{"compound": "adsorbed-state conversion of Ti(NH2)I4 into Ti(HI)(NH)I3 on (100)-oriented TiN with nitrogen/titanium surface termination", "method": "RPBE//rev-vdW-DF2", "remark": "further bonds break past the saddle", "activation barrier from the adsorbed reactant [eV]": 1.17}